Calculated properties

r2SCAN run on amorphous InGaZnO4 of low density (4.75 g/cm³), O atom (bonded to 1 In and 2 Ga; 2.85 Å from the defect) at an O vacancy (charge 0; the missing O was bonded to 2 In and 1 Ga; nearest metals Ga at 1.6 Å, In at 1.8 Å, In at 2.4 Å, Ga at 3.4 Å and In at 3.6 Å) (remark: not checked against measurements; a learned potential made the glass; with the core hole its sign may differ) finished: O 1s BE shift (initial state only) vs. mean O BE of the defect-free film = -0.09 eV, O 1s binding energy shift in the initial-state approximation, relative to the same atom without the defect = -0.04 eV